First-principles data

Within OFR2, SnTe (#62) (remark: doubtful: it includes the strain energy of another functional's geometry) is found to have an energy relative to the NiAs type structure of -41.49 meV/atom.
NbS (I41md) was studied in LDA (VWN) (remark: doubtful: it includes the strain energy of another functional's geometry), where its energy relative to the NiAs type structure equals 7.54 meV/atom.